According to r²SCAN, O at an interstitial site in orthorhombic RhSi [Pnma] (a further low-energy site, O surrounded by 1 Si and 3 Rh, offset 1.20 Å from the closest undisplaced Si position) has a smallest ħω of the three localized O modes in a rigid host lattice of 57 meV, an intermediate ħω of the three localized O modes in a rigid host lattice of 58 meV and an energy of the highest of the three local vibrational modes of O in a frozen host lattice of 87 meV.